Calculated properties

crystal, symmetry, case, method, remark, result
a shorted capacitor of polar (Pca21) Hf0.5Zr0.5O2 (001) between O-ended IrO2(100) electrodes, -, "8 cation planes thick, ordered alloy, rutile IrO2 strained to fit the film, abrupt single-domain model, polarization counted from cubic fluorite, with 1/2 O added and 1/2 H added for each outermost cation at its top interface, at the bottom electrode", LDA on r2SCAN+rVV10 geometries, the same calculation in r2SCAN+rVV10 missed its lab check; sensitive to spin; includes any change in the interface's bonding, n-type Schottky barrier for P away from the electrode relative to P toward it 1.84 eV
product complex for the gas-phase ligand-exchange reaction In(C2H5)Cl2 + Zn(C2H5)2 → In(C2H5)2Cl + Zn(C2H5)Cl, -, spin-zero state, r2SCAN-D4//ωB97X-D3(BJ), not checked against measurements, relative enthalpy ΔH at 298 K (isolated reactants taken as zero) -147.9 kJ/mol
(01-12) surface of InF3, -, "ligand transfer F* + GeCl4 → Cl* + GeFCl3, which hands Cl to a top In atom (originally bonded to 6 F), in-plane supercell area: 1.17 nm2", rev-vdW-DF2//r2SCAN+rVV10, not checked against measurements, ΔE_min of the bound states found relative to the separated reactants -0.76 eV; energy change from the most tightly bound state found to the separated products 0.53 eV
orthorhombic titanium disilicide (TiSi2), Fddd, "added Ta atom, kick-out configuration on an Ti site", DFT (r2SCAN), -, q_Bader(Ta) 0.90 e; local magnetic moment on Ta 0 μB; relaxation volume ΔV_rel 23.8 Å³; minimum Ta-Si distance 2.57 Å; minimum Ta-Ti distance 3.18 Å
perovskite (BaTiO3)_8 containing 1 Ba-site Sr and 1 Ti-site Zr, -, "one quasirandom arrangement, vanishing stress tensor, sp. gr. R3m", r2SCAN+rVV10, not checked against measurements, avg. bond distance for Zr 2.084 Å; length of the shortest bond to any zirconium atom 2.064 Å; effective coordination number of Zr 6; maximum Zr displacement from the ideal position 0.06 Å; maximum O displacement from the ideal position 0.09 Å
breakdown of CHCHC already adsorbed on Si/Ti-terminated Ti5Si3(0001) into CHC* and CH*, -, -, RPBE//rev-vdW-DF2, the program warned about an electronic state, "intrinsic activation energy of the surface step, from the adsorbed reactant 1.34 eV"
alpha-quartz silicon(IV) oxide, -, "O-site C next to O-site N (C_{O}–N_{O}), lowest-energy structure taken separately for each charge", DD-r2SCAN, the supercell may bias an open shell's anisotropy; depends on the cell's size; not checked against measurements, "P_min (q = 0), lowest principal value of the elastic dipole tensor P_ij (P > 0 for expansion) -11.7 eV; intermediate eigenvalue of the elastic dipole tensor in charge state 0 (positive for lattice expansion) -2.9 eV; highest principal component of the elastic dipole tensor, P_max (charge state 0, positive for expansion of the host) 4.0 eV"
amorphous Ga-Zn oxide (Ga:Zn = 5:1), -, "O atom (bonded to 3 Ga; 3.76 Å from the defect) at interstitial H (charge +1; as a hydroxyl; nearest metals Ga at 2.4 Å, Ga at 2.4 Å, Ga at 2.8 Å, Zn at 2.9 Å and Ga at 3.0 Å)", HSE06 on r2SCAN geometries, such values missed their lab check; a learned potential made the glass, NQCC C_Q for ¹⁷O 5.52 MHz
amorphous 3:1:1 indium-gallium-zinc oxide, -, "In atom (bonded to 5 O; 3.85 Å from the defect) at an O vacancy with one H 2.7 Å away (charge -1; as H on metal; the missing O was bonded to 2 In and 1 Ga; the metals nearest to the vacant site are In at 1.5 Å, Ga at 1.7 Å, In at 2.9 Å, Zn at 3.2 Å and In at 3.3 Å)", DFT (r2SCAN), "not checked against measurements; a learned potential made the glass; metals trap two of the electrons, and in HSE06 such forms are almost never as stable as charge +1; includes a lasting rearrangement of the glass; without the cell's charged background, about 0.2 eV higher per unit of positive charge; with the core hole its sign may differ", "ΔE_B(In 1s, initial state) with respect to the pristine-film In average 0.12 eV; initial-state ΔBE(In 1s) vs. the same atom without the defect -0.04 eV"
wurtzite GaN, P63mc, "Sc on Ga's site next to Si on Ga's site, charge +1, atom: N with 1 Si at 1.75 Å, 2 Ga at 1.99 to 2.00 Å and 1 Sc at 2.12 Å, 1.8 Å from the defect", DFT (r2SCAN), -, ground-state Bader charge of N -1.92 e; change in N Bader charge relative to the perfect crystal -0.31 e
bare TiO2 anatase (001), -, "etch step HBr(g) → Br (on 1 Ti) + H (on 1 O), with the surface's Ti-O parted (HBr splitting its H-Br bond, starting over Ti and O), in-plane supercell area: 1.28 nm2", r2SCAN+rVV10, "not checked against measurements; no saddle was found; the surface is metastable, as it has a lower form", activation energy from the initial state 0.00 eV
NH2 on amorphous Si3N4 (4.3 F and 4.3 NH per nm²), -, "intact molecule, surface coverage 0.86 nm^-2", r2SCAN+rVV10, "one small patch, and a learned potential made the glass; the surface is metastable, as it has a lower form; a bond of the surface opens", deformation energy of the substrate 3.68 eV; ΔE_def of the adsorbate 0.06 eV; interaction energy of adsorbate and substrate frozen in their adsorbed geometries -5.51 eV; E_c^nl contribution to E_ads -0.13 eV; ΔE_ZPE on adsorption 0.19 eV; highest adsorbate harmonic frequency 3669 cm⁻¹
the reaction CH2CCH* + O* → CHCCH* + OH* on Rh(100), -, -, RPBE//rev-vdW-DF2, not checked against measurements, reaction energy for separately adsorbed reactants and products 0.15 eV
Pca2₁ HfO2 with Sc on 12.5% and Mo on 6.25% of the cation sites, -, "zero stress, single Hf26Sc4Mo2O64 SQS cell, homogeneous polarization switching with polar and spacer layers interchanged", r2SCAN+rVV10, not checked against measurements; another path to the same state is lower, polarization switching barrier 58.8 meV per formula unit
"borophosphosilicate glass (Si28B6P4O75, B:P:Si = 3:2:14)", -, "reaction Si-O + H2S → Si-SH + H-O of one molecule with one Si-O bond, pristine network before the molecule arrives, at one representative 1.61 Å bond from the attacked Si in its SiO4 unit to the leaving O, which bridges 2 Si at 150°", r2SCAN+rVV10, the glass is a bond-switching model, Bader charge on the attacked Si atom 3.27 e; Bader effective charge of the departing O atom -1.63 e
W5Si3, I4/mcm, "Cl at a vacancy of W near W on Si's site, replacing one 8h Si atom", RPBE + defect scattering theory, not checked against measurements; spin-orbit coupling would change it, direction-averaged residual resistivity per atomic percent in the dilute limit 85.8 μΩ cm per at.%
monoclinic HfO2, P21/c, "La on Hf's site next to Ta on Hf's site, charge +1, spin 1/2, about C1 symmetry, nucleus: O with 1 O at 2.09 Å and 4 Hf at 2.21 to 2.49 Å, 2.09 Å from the atom with the most spin", r2SCAN on HSE06 geometries, in a test radical the isotropic part was over 25% off the all-electron value, isotropic ¹⁷O hyperfine constant A_iso -94.4 MHz; anisotropic ¹⁷O hyperfine coupling constant b (A∥ = a + 2b) -72.0 MHz
adatom of carbon on the RuAl(110) surface terminated by a mixed aluminum–ruthenium layer, -, "C coverage 1.3 atoms/nm², lowest-energy site", rev-vdW-DF2, -, "lowest of three vibrational eigenfrequencies with only the C atom free to move 123 cm⁻¹; ν_mid(C) (middle of 3 modes, fixed host) 607 cm⁻¹; vibrational wavenumber of C in the frozen host (highest of its three modes) 622 cm⁻¹"
amorphous 1:4:1 indium-gallium-zinc oxide, -, "O atom (bonded to 2 In and 1 Ga at 1.86 to 2.23 Å), defect-free, melt-quenched sample 4", r2SCAN with semicore states, such values missed their lab check; a learned potential made the glass, NQCC C_Q for ¹⁷O 4.80 MHz
zincite (zinc monoxide), -, "O-site F next to Zn-site Sn (F_{O}–Sn_{Zn}), lowest-energy structure taken separately for each charge", hybrid DFT (HSE06), the pair may not be bound; its two charges lie on unlike sites or axes; not checked against measurements, "defect level E(+3/+1) − E_v, hydrostatic strain with ΔV/V₀ = -1.5% 1.427 eV; defect level E(+3/+1) − E_v, hydrostatic strain with ΔV/V₀ = +1.5% 1.583 eV; Fermi level above E_V at which the stable charge state changes between +3 and +1, with -2% biaxial strain in the (001) plane 1.350 eV; Fermi level above E_V at which the stable charge state changes between +3 and +1, with +2% biaxial strain in the (001) plane 1.662 eV; Fermi level above E_V at which the stable charge state changes between +3 and +1, for the lowest-energy defect orientation at -1% strain under uniaxial stress along [100] 1.455 eV; Fermi level above E_V at which the stable charge state changes between +3 and +1, for the lowest-energy defect orientation at +1% strain under uniaxial stress along [100] 1.505 eV"
Ga on As's site near the interface of Al2O3 on cation-terminated In0.5Ga0.5As(001), -, "8.0 Å into the In0.5Ga0.5As from interface 1, the upper cation-terminated (001) face of In0.5Ga0.5As against Al2O3, at a site bonded to 2 Ga + 2 In", hybrid DFT (HSE06), one site in one model, "net spin moment, q = -2 0.00 μB; closest-neighbor bond length of the Ga atom, to another Ga, charge state -2 2.384 Å; IAO charge of the Ga atom, charge state -2 -0.46 e"
hafnium zirconate (HfZrO4), Pc, "Zr-site Al next to the H interstitial (Al_{Zr}–H_{i}), polar orthorhombic phase, Hf and Zr in alternate (001) planes, charge -1, spin 1/2, about C1 symmetry, nucleus: O with 2 Zr at 2.11 to 2.30 Å and 2 Hf at 2.13 to 2.17 Å, 2.3 Å from the atom with the most spin", hybrid DFT (HSE06), this charge is never the stable one, ¹⁷O principal hyperfine coupling constant (smallest in magnitude) -0.64 MHz; ¹⁷O A-tensor eigenvalue of intermediate magnitude -1.42 MHz; oxygen-17 hyperfine interaction tensor eigenvalue farthest from zero -19.3 MHz; core contribution to the ¹⁷O Fermi contact term 3.85 MHz
gas-phase reaction MoH2Cp2 + SiCl(OSiH3)3 → MoHCp2Cl + SiH(OSiH3)3, -, second reactant: a molecular model of a chloride; surface modeled: silica, ωB97X-D3(BJ), -, ΔS of reaction at 1 bar and 298 K -7.7 J/(mol K); ZPE contribution to the enthalpy of reaction 4.6 kJ/mol
product complex for the gas-phase ligand-exchange reaction RhCl(PF3)2 + SiH(CH3)3 → RhH(PF3)2 + SiCl(CH3)3, -, spin-zero state, ωB97X-D3(BJ), -, "entropy difference ΔS vs. free reactants (298 K, 1 bar) -157.0 J/(mol K); phosphorus–hydrogen interatomic distance for the additional bond joining the reactants 2.21 Å; P-H Mayer bond order (extra bond between the reactants) 0.18; Σq_Hirshfeld (atoms of reactant 1) -0.15 e"